Calculations on a neutral missing Mg atom (site 1 of 3) in AlAg6Mg5 (C2/m) (24-atom supercell) with WC yield a density of states within about 0.4 eV of the Fermi level of 0.275 states/eV per atom.
With WC, we obtain for Fe-site Co (next to 8 Fe and 4 Ni) in NiPt2Fe6Mn (P4mm) (16.7% Co doping) a density of states within about 0.4 eV of the Fermi level of 1.077 states/eV per atom, a spin polarisation near the Fermi level of -26.05 %, a net spin moment of the cell of 14.99 μB and a largest spin moment on one atom of 2.791 μB.
Calculations on a neutral N vacancy (next to 4 Hf and 2 Sc) in ScHf3N2 (P-3m1) (36-atom cell) with r2SCAN+D3(BJ) yield a density of states within about 0.4 eV of the Fermi level of 0.638 states/eV per atom.
Calculations on Ti16Nb4C15N (Cm) with AM05 yield a density of states within about 0.4 eV of the Fermi level of 0.387 states/eV per atom.
Calculations on WTi2C2 (R3m) with HISS yield a density of states within about 0.4 eV of the Fermi level of 0.180 states/eV per atom.
Calculations on a neutral missing In atom in InZnPd2 (P4/mmm) (32-atom supercell) with r2SCAN+SOC yield a density of states within about 0.4 eV of the Fermi level of 0.381 states/eV per atom.
With PBEsol, we obtain for Hf substituting for Zr (next to 12 Co and 4 Zr) in Zr3Co8In (P3m1) (16.7% Hf) a density of states within about 0.4 eV of the Fermi level of 1.256 states/eV per atom, a spin polarisation near the Fermi level of -24.39 %, a net spin moment of the cell of 9.162 μB and a largest spin moment on one atom of 0.803 μB.
With HSE06, we obtain for Ga-site Si (11-fold site) in Ga3RhTi2 (P63/mmc) (1/18 substitution) a density of states within about 0.4 eV of the Fermi level of 0.384 states/eV per atom.
With mBEEF, we obtain for Ga5RuSc (P4/mmm) a density of states within about 0.4 eV of the Fermi level of 0.356 states/eV per atom.
With HSE06, we obtain for Ta-site Co (10-fold site) in ditantalum silicide (Pnma) (1/16 substitution) a density of states within about 0.4 eV of the Fermi level of 0.307 states/eV per atom, a spin polarisation near the Fermi level of -0.38 %, a net spin moment of the cell of 2.325 μB and a largest spin moment on one atom of 1.955 μB.
With r²SCAN, we obtain for Al-site Ga in AlCe3C (R-3m) (1/7 substitution) a density of states within about 0.4 eV of the Fermi level of 1.179 states/eV per atom, a spin polarisation near the Fermi level of 42.39 %, a net spin moment of the cell of 15.48 μB and a largest spin moment on one atom of 0.676 μB.
With PBEsol, we obtain for Ti-site Pt (site 2 of 2) in γ-trititanium pentaoxide (1/12 substitution) a density of states within about 0.4 eV of the Fermi level of 0.476 states/eV per atom.
With r²SCAN, we obtain for a neutral missing Rh atom (9-fold site) in Rh12Ce4Si (Im-3m) (34-atom supercell) a density of states within about 0.4 eV of the Fermi level of 0.909 states/eV per atom.
With HSE06, we obtain for Ir2Ru2La2As3P (C2) a density of states within about 0.4 eV of the Fermi level of 0.347 states/eV per atom.
Calculations on V substituting for Zr in rock-salt ZrN (Fm-3m) (3.7% V) with r²SCAN yield a density of states within about 0.4 eV of the Fermi level of 0.305 states/eV per atom, a spin polarisation near the Fermi level of 0.64 %, a net spin moment of the cell of 1.609 μB and a largest spin moment on one atom of 1.999 μB.
With r2SCAN+SOC, we obtain for Mg-site Al (12-fold site) in dimagnesium germanide (P4/nmm) (1/16 substitution) a density of states within about 0.4 eV of the Fermi level of 0.227 states/eV per atom.
Calculations on Pt-site Ir (next to 6 Pt and 6 Rh) in Pt7Rh5 (C2/m) (1/21 substitution) with r²SCAN yield a density of states within about 0.4 eV of the Fermi level of 1.506 states/eV per atom.
With vdW-DF3-opt2, we obtain for a neutral Ga antisite on the Y site in Al3Ga3Y2 (Pmmm) (32-atom supercell) a density of states within about 0.4 eV of the Fermi level of 0.398 states/eV per atom.
With r²SCAN, we obtain for a neutral missing S atom in Pt2TiS2Se4 (P-3m1) (36-atom supercell) a density of states within about 0.4 eV of the Fermi level of 0.317 states/eV per atom.
Calculations on Ga-site Zn in GaIrSc (Pnma) (1/8 substitution) with r²SCAN yield a density of states within about 0.4 eV of the Fermi level of 0.513 states/eV per atom.
With HSE06, we obtain for In4Pt3Pd (Im-3m) a density of states within about 0.4 eV of the Fermi level of 0.286 states/eV per atom, a highest zone-centre vibration of the computed cell of 165.2 cm⁻¹ and an energy of mixing from PdIn and PtIn in the Pm-3m structure of -6.976 meV/atom.
With r2SCAN+D3(BJ), we obtain for a neutral missing C atom in Sc6Mg2CO (Fm-3m) (40-atom supercell) (remark: doubtful: the average over energy may be far from the value at the Fermi level itself, and can even change the other way) a density of states within about 0.4 eV of the Fermi level of 0.798 states/eV per atom.
Calculations on Mo-site Ru in MoWTaN3 (P3) (1/6 substitution) with HSE06 yield a density of states within about 0.4 eV of the Fermi level of 0.402 states/eV per atom.
Calculations on a neutral Pd antisite on the Nb site in Pd9Cr2Nb (P4/mmm) (48-atom supercell) with r²SCAN yield a density of states within about 0.4 eV of the Fermi level of 0.965 states/eV per atom, a spin polarisation near the Fermi level of 37.07 %, a net spin moment of the cell of 25.53 μB and a largest spin moment on one atom of 3.508 μB.